HSE06, on r2SCAN's cells run on K2AgBi [Cmcm] finished: dE_g/dP (HSE06) = 200.9 meV per GPa
HSE06, on r2SCAN+rVV10's cells run on Ag2Te4IBr [C2] finished: dE_g/dP (HSE06) = -291.7 meV per GPa
HSE06, on r2SCAN's cells run on Ca2NCl [R-3m] finished: dE_g/dP (HSE06) = -30.6 meV per GPa, volume deformation potential aV of the HSE06 bandgap = 1.97 eV
HSE06, on PBEsol's cells run on Rb2Cd2Br5Cl [P4/m] finished: dE_g/dP (HSE06) = 125.2 meV per GPa
HSE06, on r2SCAN's cells run on Ca4LaSbTe4 [I4/m] finished: dE_g/dP (HSE06) = -65.0 meV per GPa, volume deformation potential aV of the HSE06 bandgap = 2.73 eV
HSE06, on r2SCAN's cells run on CsLi2BP2 [I4/mmm] finished: dE_g/dP (HSE06) = -30.1 meV per GPa